| Formula | Space group | System | Method | Remark | Ionisation energy calculated with HSE06 [eV] | EA (HSE06, most stable surface) [eV] |
|---|---|---|---|---|---|---|
| Ag1 F6 Li1 Ti1 | P-31c | (10-10) face | HSE06, as a correction to r2SCAN+rVV10 | about 0.7 eV more on a face of like energy | 7.15 | 3.12 |
| Te3 Y2 | Fddd | (010) face | HSE06, as a correction to r2SCAN+rVV10 | - | 5.29 | 4.12 |
| O8 Sr6 Zr1 | Fm-3m | (100) face | HSE06, as a correction to r2SCAN+rVV10 | from the mean of two faces 0.4 eV apart | 5.07 | -0.30 |
| B2 Cr1 O6 Y1 | R-3 | (10-14) face | HSE06, as a correction to r2SCAN+U+rVV10 | - | 7.24 | 2.39 |